Computed values

1. bare W(110), C atom (bonded to 3 H and Pt, and to W of the surface) of intact adsorbed Pt(MeCp)Me3, coverage 0.88 per nm²: r²SCAN on r²SCAN+rVV10 geometries (remark: partly dissociated, with a bond stretched by over 18%; at best metastable, as a reacted form is lower) C Bader charge (ground state) -0.30 e, Bader charge of C with the core hole (hole charge included) -1.10 e, number of electrons gained by the adsorbate on core-hole formation from Bader analysis, which overestimates the charge transfer 0.68
2. pristine Cu(111), C atom (in C11H10Co2O5; bonded to O and Co) of the adsorbed product of the step CCTBA → CO* + C11H10Co2O5* (CCTBA dissociates at its Co-C bond), adsorbed at an areal density of 1.14/nm²: r²SCAN on r²SCAN+rVV10 geometries (remark: the product may have lower forms) C Bader charge (ground state) 1.04 e, Bader charge of C with the core hole (hole charge included) 0.39 e, number of electrons gained by the adsorbate on core-hole formation from Bader analysis, which overestimates the charge transfer 0.96
3. bare CoSi2(111), ending in a Si-Co-Si trilayer, C atom (bonded to H and 2 C; one of 4 alike) of intact adsorbed ZrCp(NMe2)3, coverage 0.91 per nm²: r²SCAN on r²SCAN+rVV10 geometries (remark: partly dissociated, with a bond stretched by over 18%) C Bader charge (ground state) -0.13 e, difference between the highest and lowest initial-state C 1s shifts of like atoms 0.18 eV
4. titanium disilicide [Cmcm], C hopping between interstitial positions, C at the maximum of the energy profile for [001] diffusion, with 3 Si and 1 Ti as neighbors: r2SCAN C Bader charge -2.42 e, QTAIM atomic basin volume of C 13.3 Å3
5. hydroxylated β-Ga2O3(010), with 5.8 terminal OH and 5.8 bridging OH per nm², C atom (in C4H10Ga; bonded to 2 H, C and Ga; C-C 1.54 Å, C-Ga 1.97 Å) of the adsorbed product of the step O-H* + GaEt3 → O-GaEt2* + C2H6, coverage 0.73 per nm²: r²SCAN on r²SCAN+rVV10 geometries (remark: the product may have lower forms) C Bader charge (ground state) -0.35 e, Bader charge of C with the core hole (hole charge included) -1.18 e, number of electrons gained by the adsorbate on core-hole formation from Bader analysis, which overestimates the charge transfer 0.17
6. pristine Pt(111), C atom (in C9H15Pt; bonded to H, 2 C and Pt; one of 2 alike) of the adsorbed product of the step Pt(MeCp)Me3 → C9H15Pt* + H* (Pt(MeCp)Me3 dissociates at a C-H bond of the ring's methyl), adsorbed at an areal density of 0.94/nm²: r²SCAN on r²SCAN+rVV10 geometries (remark: the program warned about the relaxation's electronic state; the product may have lower forms) C Bader charge (ground state) -0.14 e, Bader charge of C with the core hole (hole charge included) -1.22 e, number of electrons gained by the adsorbate on core-hole formation from Bader analysis, which overestimates the charge transfer 0.74
7. Mo(110)-(2×1) with 0.5 ML of O in threefold hollow sites, C atom (in C6H14N; bonded to 3 H and C; one of 4 alike) of the adsorbed product of the step SiH3(NiPr2) → SiH3* + NiPr2*, adsorbed at an areal density of 0.89/nm²: r²SCAN on r²SCAN+rVV10 geometries (remark: the product may have lower forms) C Bader charge (ground state) -0.05 e, Bader charge of C with the core hole (hole charge included) -1.09 e, number of electrons gained by the adsorbate on core-hole formation from Bader analysis, which overestimates the charge transfer 0.40, difference between the highest and lowest initial-state C 1s shifts of like atoms 0.14 eV
8. fluorinated anatase TiO2(101), with 5.2 terminal F and 5.2 bridging F per nm², C atom (bonded to O and 2 C; one of 2 alike) of intact adsorbed acetylacetone (enol), coverage 0.86 per nm²: r²SCAN on r²SCAN+rVV10 geometries (remark: a bond of the surface opens) C Bader charge (ground state) 0.75 e, Bader charge of C with the core hole (hole charge included) -0.27 e, number of electrons gained by the adsorbate on core-hole formation from Bader analysis, which overestimates the charge transfer 0.18, difference between the highest and lowest initial-state C 1s shifts of like atoms 0.07 eV